Simulation summary

Compound  Case  Functional  in-plane ⟨Y2D⟩ [N/m]
S1 Se1 Sn1  2D sheet  PET-MAD-S 1.6 (machine-learned potential)  61.28